Within optB88-vdW//rev-vdW-DF2, the reaction Ru(cymene)(chd)* → Ru(cyclo[CH2CHCHCHCHCH])(cymene)* + H* on Ru(10-15) precovered with 11.8 H per nm² (1.69 nm² cell, chd: 1,3-cyclohexadiene, cymene: p-cymene) (remark: the same calculation in rev-vdW-DF2 missed its lab check on clean surfaces' barriers; an adsorbate's ring lies on the surface, and has nearly left its metal; an adsorbed state may be short-lived; it may split as it lands; no saddle, as the path falls straight to the products) is found to have an energy of the proposed path's top above the adsorbed reactant of 0.17 eV.

GaSb (F-43m) with Zn replacing 3.12% of the Ga atoms (5.5×10²⁰ cm⁻³) (ordered neutral dopants, r2SCAN+rVV10 lattice parameters of the pristine host, spin-orbit coupling neglected) was studied in LAK on r²SCAN geometries (remark: the same calculation in HSE06 missed its lab check), where its calculated change in the band gap (undoped host with as many holes in jellium) equals -0.005 eV, its rise of the absorption edge (undoped host with as many holes in jellium) equals 0.466 eV, its optical effective mass (undoped host with as many holes in jellium) equals 0.326 m_e and its unscreened plasma energy (undoped host with as many holes in jellium) equals 1.52 eV.

Within r²SCAN+rVV10, the NbOI2-type NbOCl2 monolayer (-2% uniaxial strain along the metal-oxygen chain direction with the perpendicular axis clamped, polar-start relaxation) (remark: not checked against measurements; it has no polar well) is found to have a valence band maximum relative to the vacuum above (at 0.58 of the way from X to S) of -6.361 eV and a conduction band minimum relative to the vacuum above (at Y) of -5.307 eV.

Within RPBE//rev-vdW-DF2, the reaction Rh(acac)(cod)* → Rh(acac)* + cod* on Rh(100) (acac: acetylacetonate, cod: 1,5-cyclooctadiene) (remark: only an estimate, as no saddle converged) is found to have an activation barrier from the adsorbed reactant of 2.30 eV and an energy of the transition state relative to the gas-phase reactant of 2.32 eV.

An O atom (bonded to 2 In, 1 Ga and 1 Zn; 3.21 Å from the defect) at an O vacancy (charge +2; the missing O was bonded to 2 In and 1 Zn; nearest metals Zn at 1.7 Å, In at 2.5 Å, In at 2.6 Å, In at 3.4 Å and In at 3.5 Å) in non-crystalline In–Ga–Zn oxide with [In]:[Ga]:[Zn] = 10:1:1 was studied in r2SCAN meta-GGA (remark: such values missed their lab check; a learned potential made the glass), where its quadrupole coupling C_Q of ¹⁷O equals -3.33 MHz and its field-gradient asymmetry η equals 0.39.

the dissociation of adsorbed MoO2Br2 into adsorbed MoO2Br and Br on O-covered, Si-terminated tetragonal MoSi2(112) (12.1 O nm⁻²) (simulation cell of 1.24 nm² in the surface plane) was studied in rev-vdW-DF2 (remark: this method missed its lab check on clean surfaces' barriers; the surface itself rearranges; the layer rearranges into a higher form than its reference, and a lower one may exist; the layer has a lower arrangement that the search missed; may include a further rebuilding of the surface), where its reverse activation barrier from the separately adsorbed products equals 2.15 eV.

Within r²SCAN+rVV10//rev-vdW-DF2, the reaction CF2C(O)CHC(CF3)O* → CF3C(O)CHC(CF)O* + F* on Al/Cu-terminated η2-CuAl(001) (axes b < c < a) (remark: the same calculation in rev-vdW-DF2 missed its lab check; no saddle, as the path falls straight to the products) is found to have an energy of the proposed path's top above the adsorbed reactant of 0.10 eV.

an individual Ni atom on the (100) surface of Au was studied in r²SCAN+rVV10, where its energy change on exchange with a surface atom equals -0.038 eV.

The Zn_Sn–Ta_Sn center in tetragonal rutile O2Sn (charge 0, spin 1/2, about Cs symmetry, nucleus: Sn with 6 O at 2.01 to 2.08 Å, 4.7 Å from the atom with the most spin) was studied in r²SCAN on HSE06 geometries (remark: the isotropic part lacks core polarization), where its isotropic ¹¹⁹Sn hyperfine coupling a equals 23.3 MHz and its axial ¹¹⁹Sn hyperfine coupling b (A∥ = a + 2b) equals 0.41 MHz.

Within HSE06 hybrid DFT, the Ti_Hf–Ba_Hf center in m-HfO2 (most stable geometry for each charge state) (remark: the supercell may bias an open shell's anisotropy; not checked against measurements) is found to have a slope of the formation energy with tensile biaxial strain in the (001) plane (charge -3, Fermi level at the valence band top) of -401 meV/% and a slope of the formation energy with tensile strain under uniaxial stress along [100] (charge -3, Fermi level at the valence band top) of -239 meV/%.

An F atom (in F5W; bonded to W; F-W 1.90 Å; one of 4 alike) of the adsorbed product of the step WF6 → WF5* + F* on pristine InAs (110) facet (0.64 nm⁻² coverage) was studied in PBEsol ΔSCF on r²SCAN+rVV10 geometries (remark: not checked against measurements; the product may have lower forms; less sure, as electrons probably drifted into a level that the hole pulls down), where its core-level F 1s binding-energy shift (relative to F bonded to W in gaseous WF6) equals -3.45 eV.

Within r²SCAN+rVV10, a bilayer of PtSSe (S-Pt-Se from the bottom) sliding from AbC AbC to AbC BcA stacking (site letters run upward through the stack, cations lowercase and anions uppercase) is found to have a lattice constant (fixed at the lone layer's) of 3.607 Å.